DFT results

r2SCAN gives Cr₄MoW₅ [P4/mmm] a resistivity times mean free path along worst axis of 14.8 ×10⁻¹⁶ Ω m² and a spin polarisation of current of -22 %.

r²SCAN+rVV10 predicts that CsBaAsS4 [Pnma] has a quadrupole coupling size (Ba) of 38.5 MHz, a highest NQR line (Ba) of 19.6 MHz, a field gradient Vzz (As) of -0.40 ×10²¹ V/m², a field gradient's asymmetry (As) of 0.91, a quadrupole coupling size (As) of 2.98 MHz and a highest NQR line (As) of 1.69 MHz.